crystal & space group & system & theory & result \\
\hline
ordered Ge1.5Si1.5N4 & R3, #146 & (10-10) in-plane biaxial strain of -0.8% & PBEsol & total energy per atom referenced to zero strain 1.916 meV atom⁻¹; avg. in-plane stress (+ = tension) -3.622 GPa \\
alpha-W2C & P-3m1 & - & optB88-vdW & mean atomic volume 12.7 Å³/atom \\